Computed values

Ca2ZrN2 (P-3m1) was studied in r2SCAN+rVV10, where its formation energy equals -1.41 eV/atom.
Y$_{2}$AlS (Cmcm, #63) was studied in r2SCAN, where its formation energy equals -1.38 eV/atom.